Calculated properties

When rhombohedral Al2O6PbSn (R32) is calculated with SevenNet-l3i5 (machine-learned potential), the wavenumber of the lowest-lying optical phonon at the Brillouin zone centre (negative if imaginary) is -203.8 cm-1.
When hexagonal NiS (+1.2% isotropic strain within the (0001) plane) is calculated with PET-OMat-S (machine-learned potential), the wavenumber of the lowest-lying optical phonon at the Brillouin zone centre (negative if imaginary) is 90.23 cm-1.
We ran LDA on rhombohedral NiPtTe2 (R3m) and found that its wavenumber of the lowest-lying optical phonon at the Brillouin zone centre (negative if imaginary) is 85.72 cm-1.
When CsH2AsO4 (P21/m) is calculated with MACE-MPA-0 (machine-learned potential), the wavenumber of the lowest-lying optical phonon at the Brillouin zone centre (negative if imaginary) is -498.5 cm-1.
When rhombohedral AlAsInP (R3m) (-2% isotropic strain within the (0001) plane) is calculated with PBEsol, the wavenumber of the lowest-lying optical phonon at the Brillouin zone centre (negative if imaginary) is 63.50 cm-1.
When orthorhombic Na2O2Pb (P2_12_12_1) is calculated with SevenNet-l3i5+D3(BJ) (machine-learned potential), the wavenumber of the lowest-lying optical phonon at the Brillouin zone centre (negative if imaginary) is 37.97 cm-1.
When hexagonal ordered Mg0.5Zn0.5O (P-6m2) ([0001] axis strained uniaxially by +0.8%) is calculated with revPBE+D3(BJ), the wavenumber of the lowest-lying optical phonon at the Brillouin zone centre (negative if imaginary) is 194.8 cm-1.
We ran PBE on tetragonal C2Mo (I4/mmm) and found that its wavenumber of the lowest-lying optical phonon at the Brillouin zone centre (negative if imaginary) is -75.50 cm-1.
When Ta2O5 (Pmmn) is calculated with PBEsol, the wavenumber of the lowest-lying optical phonon at the Brillouin zone centre (negative if imaginary) is 14.95 cm-1, the average electronic part of the relative permittivity is 5.491 and the orientationally averaged refractive index in the long-wavelength limit is 2.343. In the lab, Ta2O5 (phase not stated) shows an electronic permittivity of 4.8 and a refractive index of 2.28 (at 400 nm).
We ran PET-MAD-S 1.6 (machine-learned potential) on a sheet of Al2BN3 and found that its wavenumber of the lowest-lying optical phonon at the Brillouin zone centre (negative if imaginary) is 160.5 cm-1.
When rhombohedral Cl2CsI (R-3m) ([0001], [1-100] shear strain component = +3%) is calculated with PBE+D3, the wavenumber of the lowest-lying optical phonon at the Brillouin zone centre (negative if imaginary) is 49.78 cm-1.
We ran GFN1-xTB (tight binding) on monoclinic AlGa3In2N6 (Cm) and found that its wavenumber of the lowest-lying optical phonon at the Brillouin zone centre (negative if imaginary) is 66.05 cm-1.
We ran CHGNet 0.3.0 (machine-learned potential) on tetragonal O4TiV (I-4m2) and found that its wavenumber of the lowest-lying optical phonon at the Brillouin zone centre (negative if imaginary) is 71.47 cm-1.
When Hf4ZrC5 (I4/mmm) is calculated with PBE, the wavenumber of the lowest-lying optical phonon at the Brillouin zone centre (negative if imaginary) is 92.70 cm-1.
We ran MACE-MPA-0 (machine-learned potential) on trigonal CdMg2Se6Zn3 (P3m1) and found that its wavenumber of the lowest-lying optical phonon at the Brillouin zone centre (negative if imaginary) is 26.13 cm-1.
When orthorhombic As3LaO9 (C222_1) is calculated with SevenNet-l3i5 (machine-learned potential), the wavenumber of the lowest-lying optical phonon at the Brillouin zone centre (negative if imaginary) is 32.81 cm-1.
We ran EAM (force field) on orthorhombic AgCu5Pt2 (Cmmm) and found that its wavenumber of the lowest-lying optical phonon at the Brillouin zone centre (negative if imaginary) is 49.11 cm-1.
We ran PET-OMAD-S (machine-learned potential) on orthorhombic ordered Sn0.5Ge0.5 (Fmmm) and found that its wavenumber of the lowest-lying optical phonon at the Brillouin zone centre (negative if imaginary) is 43.02 cm-1.
We ran PBE on trigonal AgLaOSe (P3m1) and found that its wavenumber of the lowest-lying optical phonon at the Brillouin zone centre (negative if imaginary) is 43.18 cm-1.
When tetragonal SSiZr (P4/nmm) is calculated with PBE, the wavenumber of the lowest-lying optical phonon at the Brillouin zone centre (negative if imaginary) is 127.9 cm-1.
We ran LDA on trigonal HfTe2 (P-3m1) and found that its wavenumber of the lowest-lying optical phonon at the Brillouin zone centre (negative if imaginary) is 107.3 cm-1.
We ran PET-OMat-S (machine-learned potential) on tetragonal As2B4PSb (P-42m) and found that its wavenumber of the lowest-lying optical phonon at the Brillouin zone centre (negative if imaginary) is 161.2 cm-1.
We ran PBEsol on rhombohedral ordered Ge0.5Si0.5C (R3m) and found that its wavenumber of the lowest-lying optical phonon at the Brillouin zone centre (negative if imaginary) is 203.3 cm-1, its average electronic part of the relative permittivity is 7.482, its orientationally averaged refractive index in the long-wavelength limit is 2.735 and its birefringence (ne − no) is 0.023.
When monoclinic FeNiS2V2 (Pm) is calculated with PET-OMat-S (machine-learned potential), the wavenumber of the lowest-lying optical phonon at the Brillouin zone centre (negative if imaginary) is 121.5 cm-1.
When rutile MoO2 (P42/mnm) is calculated with MACE-MPA-0 (machine-learned potential), the wavenumber of the lowest-lying optical phonon at the Brillouin zone centre (negative if imaginary) is 122.2 cm-1.
We ran GFN1-xTB (tight binding) on trigonal Bi4GeTe7 (P-3m1) (at a pressure of 4 GPa) and found that its wavenumber of the lowest-lying optical phonon at the Brillouin zone centre (negative if imaginary) is -145.2 cm-1.
We ran r2SCAN on cinnabar HgTe and found that its wavenumber of the lowest-lying optical phonon at the Brillouin zone centre (negative if imaginary) is 20.61 cm-1.
We ran PET-OMAD-S (machine-learned potential) on cubic ordered GaSb0.25As0.75 (P-43m) and found that its wavenumber of the lowest-lying optical phonon at the Brillouin zone centre (negative if imaginary) is 68.11 cm-1.
We ran PET-MAD-S 1.6 (machine-learned potential) on orthorhombic AlCuGa (Fmmm) and found that its wavenumber of the lowest-lying optical phonon at the Brillouin zone centre (negative if imaginary) is 78.10 cm-1.
We ran MACE-MPA-0 (machine-learned potential) on monoclinic BiFe2O6Sc (C2/m) and found that its wavenumber of the lowest-lying optical phonon at the Brillouin zone centre (negative if imaginary) is -279.9 cm-1.
When KMgSb (P4/nmm) (-2% biaxial strain in the (001) plane) is calculated with PBE, the wavenumber of the lowest-lying optical phonon at the Brillouin zone centre (negative if imaginary) is 74.01 cm-1.
When cubic C5Ge3 (P-43m) is calculated with PET-OMAD-S (machine-learned potential), the wavenumber of the lowest-lying optical phonon at the Brillouin zone centre (negative if imaginary) is 238.6 cm-1.